DFT results

* platinum dialuminide [Fm-3m], P trapped at a vacancy of Al, P coordinated by 4 Pt and 6 Al: r2SCAN net Bader charge of phosphorus -0.20 e, P Bader volume 17.4 Å³
* hafnon (hafnium(IV) silicate), P–Ti complex (P_{Si}–Ti_{Hf}), charge +1, atom: P with 4 O at 1.53 to 1.55 Å, part of the defect: r2SCAN ground-state q_Bader(P) 3.75 e